Computed values

Calculations on a Si atom (bonded to 3 Cl and Si) of intact adsorbed Si2Cl6 on pristine p(2×2)-reconstructed Si(100) with buckled dimers (adsorbate coverage of 0.85 per nm²) with r2SCAN on r2SCAN+rVV10 geometries (remark: at best metastable, as a reacted form is lower) yield a Bader charge of Si (ground state) of 1.64 e.
Calculations on the oxygen–silicon complex (O_{N}–Si_{N}) in β-silicon nitride (charge 0, on the N site with 3 Si at 1.73 to 1.74 Å, atom: Si with 4 Si at 2.15 to 2.75 Å, 1 N at 2.77 Å and 1 O at 2.78 Å, part of the defect) with DFT (r2SCAN) yield a Bader charge of Si (ground state) of 0.92 e and a change in the Bader charge of Si (from the perfect crystal) of -2.16 e.
Calculations on the arsenic–fluorine complex (As_{Si}–Fᵢ) in alpha-quartz silicon dioxide (q = 0) with DFT (r2SCAN) yield a Bader charge of Si (one atom 3.5 Å from the defect's centre) of 3.23 e, a Bader charge of O (one atom 3.5 Å from the defect's centre) of -1.61 e, a Bader charge of Si (one atom 3.6 Å from the defect's centre) of 3.24 e, a Bader charge of Si (one atom 3.8 Å from the defect's centre) of 3.24 e, a Bader charge of Si (one atom 4.0 Å from the defect's centre) of 3.23 e and a Bader charge of O (one atom 5.3 Å from the defect's centre) of -1.61 e.
Calculations on a surface Si atom (bonded to 4 Ni and Si, and to Br of the adsorbate; 0.1 Å above the adsorbate-free surface's top heavy atom) beside reacted SiBr4 (split into Br3Si (on Ni and Si) and Br (on Si)) on clean NiSi(010) surface (indexed in Pnma with b as the shortest axis) (adsorbate coverage of 0.89 per nm²) with r2SCAN on r2SCAN+rVV10 geometries (remark: the thin slab distorts; the surface is metastable, as it has a lower form; other products may be lower) yield a Bader charge of Si (ground state) of 0.75 e and a Bader charge of Si (with the core hole, counting its charge) of -0.11 e.
With DFT (r2SCAN), we obtain for the vacancy–hydrogen complex (V_{C}–Hᵢ) in 4H-silicon carbide (4H host, defect of charge -1 at the C site having 4 Si atoms 1.89 Å away) (remark: the vacancy's electrons may be shared out unevenly) a Bader charge of Si (mean over 2 atoms 3.2 Å from the defect's centre) of 2.73 e and a Bader charge of C (mean over 4 atoms 3.4 Å from the defect's centre) of -2.73 e.
With r2SCAN on r2SCAN+rVV10 geometries, we obtain for a Si atom (bonded to 4 Cl, and to 2 O of the surface) of intact adsorbed SiCl4 on amorphous HfO2 with 6.7 OH per nm² (coverage 0.84 per nm²) (remark: one small patch, and a learned potential made the glass; at best metastable, as a reacted form is lower) a Bader charge of Si (ground state) of 2.98 e, a Bader charge of Si (with the core hole, counting its charge) of 2.43 e and an adsorbate's gain of Bader electrons with the core hole (which overstates the charge transfer) of 0.37.
Calculations on Siᵢ diffusion in tantalum mononitride in P6̄m2 with DFT (r2SCAN) yield a Bader charge of Si (at the transition state) of 1.22 e, a magnetic moment of Si (at the transition state) of 0.0 μB, a relaxation volume (at the transition state) of 19.5 Å³ and a shortest Si-N distance (at the transition state) of 1.58 Å.